Computed values

Q: What does transition-state theory on rev-vdW-DF2//r2SCAN+rVV10 give for trimethylindium adsorbed on a full inhibitor layer of (dimethylamino)trimethylsilane (bound by SiMe3(NMe2) + H* → SiC3H9* + C2H7N; 2.8 per nm²) on non-crystalline SiO2 with 4.1 surface OH groups per square nanometer (1.45 nm² supercell, gas pressure 10 Pa) (remark: not checked against measurements; one patch of a glass that a learned potential made; the slab has a lower form; with estimated vibrations)?
A: The common logarithm of the fraction of sites occupied by the intact molecule at equilibrium at 250 °C, disregarding reactions is -9.0.

Q: What does HSE06 (relaxed in HSE06) give for F on O's site in amorphous InGaZnO4 (cooled at 3 K/ps) (at an O site originally bonded to Zn at 2.02 Å, In at 2.07 Å, Zn at 2.10 Å, In at 2.12 Å, Fermi level at the conduction band minimum, against ½F2 and ½O2) (remark: a learned potential made the glass; not checked against measurements; one site in one model)?
A: The ΔEf (charge +1) is -0.91 eV.

Q: What does r2SCAN on r2SCAN+rVV10 geometries give for a C atom (bonded to H and 2 C; one of 2 alike) of intact adsorbed benzene on bare Si(100), with buckled dimers (p(2×2)) (coverage 0.85 per nm²)?
A: The ground-state Bader charge of C is -0.07 e, the q_Bader(C) with the core hole (hole charge included) is -1.20 e and the adsorbate's uptake of Bader electrons in response to core ionisation (overstates the charge transfer) is 0.40.

Q: What does transition-state theory on r2SCAN+rVV10 give for (2,4-dimethylpentadienyl)(ethylcyclopentadienyl)ruthenium adsorbed on a full inhibitor layer of 3-hexyne (bound by hexyne → C6H9* + ½ H2; 3.2 per nm²) on bare Ru(0001) (1.57 nm² cell) (remark: not checked against measurements; with estimated vibrations)?
A: The common logarithm of k_des in s⁻¹ for the molecularly adsorbed species leaving intact at 150 °C is 11.7.

Task: estimate the r2SCAN on r2SCAN+rVV10 geometries result for a surface Mo atom (bonded to H and 10 Mo, and to C of the adsorbate; level with the adsorbate-free surface's top heavy atom) beside the adsorbed product of the step ZnEt* → Zn* + Et* (earlier: ZnEt2 dissociates at its bond to Et) on uncovered (110) face of molybdenum (surface concentration Γ = 0.89 nm⁻²) (remark: the product may have lower forms).
Answer: ground-state Bader charge of Mo 0.12 e and q_Bader(Mo) with the core hole (hole charge included) -0.32 e

Q: What does rev-vdW-DF2//r2SCAN+rVV10 give for CH4 adsorbed on fluorinated monoclinic HfO2(-111), with 18.3 F per nm² (coverage 0.76 per nm², intact) (remark: not checked against measurements; the surface is metastable, as it has a lower form)?
A: The adsorption energy (negative if bound) is -0.13 eV.

Task: estimate the r2SCAN result for iridium substituting for silicon (Ir_Si) in beta-trisilicon tetranitride in P63/m, hexagonal (most favourable atomic arrangement for each defect charge) (remark: not checked against measurements).
Answer: relaxation volume at charge +1, Fermi level at the top of the valence band 6.3 Å^3, relaxation volume for q = +1, EF at the CBM 8.6 Å^3, rate of change of the formation energy with equibiaxial tensile strain in (001), charge +1, Fermi level at the top of the valence band -119 meV/%, lowest slope of formation energy vs. tensile strain among defect orientations, uniaxial stress along [100], charge +1, Fermi level at the valence band maximum -96 meV/% and max ∂E_form/∂ε for [100] uniaxial stress, tension positive, maximum taken over orientations, charge state q = +1, εF = VBM 19 meV/%

Q: What does r2SCAN+rVV10 give for initially bare monoclinic ZrO2(-111), after adsorbing 5.3 HF per nm² (1.33 nm² cell) (remark: a rebuilt layer, which a real surface needn't reach)?
A: The initial-state mean Bader charge of the surface zirconium atoms that go on to bond 1 added F is 2.65 e, the final-state mean Bader charge of surface zirconium bonded to 1 added F is 2.70 e, the pre-modification average Zr–O back-bond distance (bonds that remain unbroken) at surface Zr sites that bind 1 added F is 2.165 Å and the mean d(Zr–O) of intact back bonds, post-modification, surface Zr with 1 added F is 2.150 Å.